DFT results

LiAgZnSiSe3Te (P1)
functional: HISS+SOC
effective mass of electrons: 0.20 m_0